{"compound": "MoWGeSi3", "space_group": "P4mm", "system": "ε_biax = +2% in the (001) plane, all other strains zero", "method": "DFT-LDA", "electronic DOS in a window of about ±0.2 eV centered on the Fermi energy [states/eV per atom]": 0.118, "E(ε) − E(0) [meV/atom]": 17.28, "average in-plane stress (σ_xx + σ_yy)/2 (tensile > 0) [GPa]": 9.825}